First-principles data

A dilute Si dopant in luberoite (Pt5Se4) was studied in DFT-r2SCAN (remark: it replaces Se), where its dissolution enthalpy under solute-saturated conditions equals 1.29 eV and its change in volume on solute incorporation equals -2.9 Å³ per solute atom.

Within DFT-r2SCAN, a dilute Ag dopant in D022 Al3Ti in I4/mmm, no. 139 (remark: it replaces Ti) is found to have a dissolution enthalpy under solute-saturated conditions of 0.56 eV and a change in volume on solute incorporation of 2.8 Å³ per solute atom.